DFT results

Compound & System & Method & Remark & Result & observed \\
\hline
Ti$_5$Si$_3$(10-11)/Si(001) interface with N substituted for Si & 1.69·10¹⁴ at./cm² & r²SCAN & another sort of site lies lower; an idealized interface; this method failed its lab check & shift of the electron barrier (doped less clean) -0.01 eV & - \\
YSb (100)/BAsO$_4$ (100) interface & - & r2SCAN+rVV10 & - & shortest distance across 2.40 Å; interface dipole -0.77 eV & - \\
TiN (001) on top of polar orthorhombic hafnia-structured HfO$_2$ (110) & - & r2SCAN+rVV10 with HSE06 band edges & - & electron barrier 1.99 eV & TiN on HfO2 (monoclinic): Schottky barrier for electrons = 2 eV (film, XPS and XAS) \\
R-3c Al2O3(0001) on Fm-3m Li2S(111) & - & r2SCAN+rVV10 with HSE06 band edges & - & valence offset (film less substrate) -1.21 eV; conduction offset (film less substrate) 2.66 eV & - \\
Si/Nb$_{0.6}$Ta$_{0.4}$O$_{2.5}$ interface & - & dielectric-dependent PBE0 & a learned potential made the glass; this method failed its lab check & calculated insulator gap 5.055 eV & - \\
interface of In$_{0.0625}$Al$_{0.9375}$P with AlAs$_{0.4375}$P$_{0.5625}$, coherently strained to (001)-oriented GaP & - & HSE06 with spin–orbit coupling & - & electron barrier from the first layer into the second 0.005 eV; hole barrier from the first layer into the second -0.283 eV; calculated first layer's gap 2.150 eV; calculated second layer's gap 1.872 eV & - \\
Au (111)/rhombohedral LaAlO$_3$ (11-20) contact & - & r2SCAN+rVV10 with HSE06 band edges & this method failed a lab check: a barrier's change between two metals on one substrate & electron barrier 2.04 eV; hole barrier 3.21 eV & - \\
Ti$_2$AlN/CdZnTe$_2$ (001) interface & - & r²SCAN & - & interface energy -0.49 J/m² & - \\